Crystal  Space group  Case  Method  Result
VNbO4  Cmm2  -  SCAN  density of states within about 0.4 eV of the Fermi level 0.356 states/eV per atom; spin polarisation near the Fermi level 95.80 %; largest spin moment on one atom 1.780 μB
Ta4Nb4NiPd3  I4mm  at 3 gigapascals  r2SCAN+SOC  density of states within about 0.4 eV of the Fermi level 0.746 states/eV per atom